Formula	Space group	Theory	Average B-site bond length (6 nearest neighbors) [Å]
monoclinic InYB$_2$N$_4$	P2/m	PBEsol	2.576
monoclinic Sc$_3$BAlN$_5$	Cm	PBEsol	2.011
monoclinic Al$_2$Sc$_3$BN$_6$	C2/m	PBEsol	2.078
monoclinic In$_2$ScBN$_4$	C2/m	r2SCAN	2.093